| formula | system | functional | remark | result |
|---|---|---|---|---|
| clean TiN(100) surface | reaction MoO2Cl2 → MoO2Cl2* (between the inhibitors) at a full inhibitor layer of butylamine (bound by BuNH2 → C4H10N* + ½ H2; 5.6 per nm²), simulation cell cross-section 1.78 nm² | rev-vdW-DF2//r²SCAN+rVV10 | not checked against measurements | reaction energy with the products still adsorbed, referenced to the separated reactants -2.55 eV |
| the product complex of the gas-phase protolysis MoH2Cp2 + N2H4 → MoH(NH2NH)Cp2 + H2 | singlet | ωB97X-D3(BJ) | - | entropy with respect to the infinitely separated reactants (298 K, 1 bar) -146.7 J/(mol K); total Hirshfeld charge of the reactant 1 fragment 0.35 e |
| gas-phase reaction Hf(NMe2)3(OSiMe3) → Hf(NMe2)3 + OSiMe3 | - | a collision-limit estimate on r²SCAN-D4//PBE0-D3(BJ) | not checked against measurements | upper limit of log10 k∞ (k∞ in s⁻¹) at 200 °C -42.7; upper limit of log10 k∞ (k∞ in s⁻¹) at 300 °C -31.8; upper limit of log10 k∞ (k∞ in s⁻¹) at 400 °C -24.2 |
| cation-anion co-doped HfO2 (Sc on 6.25% of metal sites, F on 3.12% of anion sites) in the antipolar orthorhombic Pbca phase | 0 GPa, Hf30Sc2O62F2 quasirandom supercell, single configuration | r²SCAN+rVV10 | - | mean net Bader charge of Sc 2.14 e; mean net Bader charge of Hf 2.73 e; mean net Bader charge of O -1.36 e; mean net Bader charge of F -0.82 e |
| amorphous SiO2 with 4.1 OH per nm² | reaction O-H* + HfCp(NMe2)3 → O-Hf(C5H5)(NMe2)2* + HNMe2 (HfCp(NMe2)3 = (cyclopentadienyl)tris(dimethylamido)hafnium) at a full inhibitor layer of butanoic acid (bound by nPrCOOH + OH* → C4H7O2* + H2O; 3.4 per nm²), less one molecule per cell,, 1.45 nm² cell, gas at 10 Pa | transition-state theory on HSE06-D3(BJ)//r²SCAN+rVV10 | not checked against measurements; from a constrained structure, not a true saddle; one patch of a glass that a learned potential made; the slab has a lower form; with estimated vibrations | lg(k/s⁻¹) for the reaction starting from the adsorbed state, 250 °C 11.4; log10 of the rate constant of the reverse reaction in s⁻¹ at 250 °C 6.3; decadic logarithm of the reaction probability per incident molecule at 250 °C 0.0 |
| polar orthorhombic (Pca21) HfO2 with Zr on 25% of the cation sites, with the dopants filling adjacent cation planes in turn, normal to the polar phase's b axis | stress-free, Hf24Zr8O64 cell, single domain, axis 1 the long one and 3 along the polarization as counted from fluorite | PBEsol | not checked against measurements | stiffness coefficient C11 388 GPa; stiffness coefficient C22 394 GPa; stiffness coefficient C33 383 GPa; stiffness coefficient C23 130 GPa; stiffness coefficient C13 118 GPa; stiffness coefficient C12 153 GPa |
| gas-phase reaction TaH3Cp2 → TaH2Cp2 + H | - | ωB97M-V//PBE0-D3(BJ) | not checked against measurements | ΔrH(298 K) 262.0 kJ/mol |
| O interstitial in an amorphous In-Zn mixed oxide (In:Zn = 1:1 by moles of metal) | at a site where it rests at charge 0 as a peroxide ion, with O bonded to Zn at 2.16 Å, In at 2.18 Å, In at 2.30 Å, and O bonded to Zn at 2.16 Å, In at 2.16 Å, In at 2.39 Å | HSE06 | a learned potential made the glass; not checked against measurements, and a related check on crystals missed; a single hole may be bound too weakly; one site in one model; a lower form of another sort isn't counted | acceptor level (−/0) below Ec 0.10 eV; double acceptor level (2−/−) below Ec 1.28 eV; acceptor level (−/0) above Ev 1.97 eV; double acceptor level (2−/−) above Ev 0.79 eV |